When an unsupported 6-cation-layer ZrO2 (-111) slab cleaved from the monoclinic P21/c phase (bare slab, 1 Ca_Zr + 1 V_O per 44 Å² cell, Ca in the topmost cation layer) is calculated with LDA on r²SCAN+rVV10 geometries (remark: the same calculation in r2SCAN+rVV10 missed its lab check), the Ca dopant segregation energy referenced to the mid-film position, negative for favorable segregation is -2.066 eV per Ca.